Simulation summary

formula	symmetry	case	method	result
FN5Y6	C2/m, No. 12	-2% (001) biaxial strain	r2SCAN meta-GGA	largest N–ligand distance in the first coordination shell 2.446 Å; (001) out-of-plane strain 1.122 %
RhN2	Pnnm	-	r2SCAN meta-GGA	largest N–ligand distance in the first coordination shell 1.303 Å